Task: estimate the DFT (r2SCAN) result for strontium orthostannate (Sr2SnO4) [Pbam].
Answer: cell volume per atom 15 Å^3/atom

Q: What does PET-MAD-S 1.6 (machine-learned potential) give for PbCl3 [Fm-3m]?
A: The cell volume per atom is 39 Å^3/atom.

Task: estimate the WC result for Pd2InAl [P4/mmm] (remark: doubtful).
Answer: Fermi-surface average of vF 8.008 10⁵ m/s

Q: What does SCAN+rVV10 give for Ca2Pd2Zn [Immm] (remark: doubtful: it includes the strain energy of another functional's geometry)?
A: The enthalpy of formation is -0.7 eV per atom.